Computed values

We ran optB88-vdW on Sb₅O₇I in P2₁/c, no. 14 and found that its theoretical lowest direct bandgap is 2.50 eV. As measured, it has an optical gap of 3.3 eV (2MC, single crystal, 298 K, optical absorption edge).
When Magnéli phase tetratitanium heptoxide is calculated with vdW-DF-cx, the net spin moment is 0.07 μB/atom.